According to r2SCAN+rVV10, a surface O atom (bonded to 2 Hf, and to Hf of the adsorbate; 0.7 Å below the adsorbate-free surface's top heavy atom; one of 2 alike) beside the adsorbed product of the step O-Hf(NMe2)3* + H2O → O-Hf(NMe2)2(OH)* + HNMe2 (earlier: Hf(NMe2)4 binds at O-H and loses NMe2 as HNMe2) on hydroxylated m-HfO$_{2}$(001) at a bridging OH coverage of 7.6 nm⁻² (coverage 0.95 per nm²) (remark: the product may have lower forms) has a shortest bond length O-Hf of 2.02 Å, a longest bond length O-Hf of 2.16 Å and a bond length O-Hf (to the adsorbate) of 2.17 Å.